Task: estimate the DFT-HSE06 result for CoSc2VN4 (P-1).
Answer: enthalpy of formation -1.32 eV per atom

Task: estimate the r²SCAN+rVV10 result for CsIn4Bi3 (P-3m1).
Answer: enthalpy of formation -0.13 eV per atom

Q: What does r²SCAN+rVV10 give for CuPtS2 (P2/m)?
A: The enthalpy of formation is -0.26 eV per atom.

Q: What does r²SCAN+rVV10 give for BiIr2O7 (P2/c)?
A: The enthalpy of formation is -0.92 eV per atom.

Task: estimate the DFT-r2SCAN result for Na7CaTi8Te16 (P-3m1).
Answer: enthalpy of formation -1.02 eV per atom

Task: estimate the DFT-HSE06 result for YCu3O3 (P2/c).
Answer: enthalpy of formation -1.63 eV per atom

Task: estimate the r²SCAN+U result for LaMnF6 (P21/m).
Answer: enthalpy of formation -3.61 eV per atom

Task: estimate the DFT-r2SCAN result for SrTi3Au5 (P21/m).
Answer: enthalpy of formation -0.54 eV per atom

Experimentally, Li2O (fluorite type, Fm-3m) has a formation enthalpy of -142.4 kcal/mol (298 K).
Q: What does DFT-r2SCAN give for anticotunnite Li2O?
A: The enthalpy of formation is -1.89 eV per atom.

Task: estimate the r²SCAN+U+rVV10 result for FeRhO2(SO4) (P-1).
Answer: enthalpy of formation -1.41 eV per atom

Task: estimate the DFT-r2SCAN result for NiBe2 (P-3m1).
Answer: enthalpy of formation -0.31 eV per atom

Task: estimate the DFT-HSE06 result for SrLa2Al2CrO9 (I4/mmm).
Answer: enthalpy of formation -3.10 eV per atom

Task: estimate the r²SCANh result for GaTi2TaO8 (P2/m).
Answer: enthalpy of formation -3.02 eV per atom

Q: What does DFT-r2SCAN give for MnFeRuSn (I-4m2)?
A: The enthalpy of formation is -0.02 eV per atom.

Q: What does r²SCAN+rVV10 give for LaCCl (C2/m)?
A: The enthalpy of formation is -1.54 eV per atom.

Q: What does DFT-r2SCAN give for SrGaSn5 (R3m)?
A: The enthalpy of formation is -0.24 eV per atom.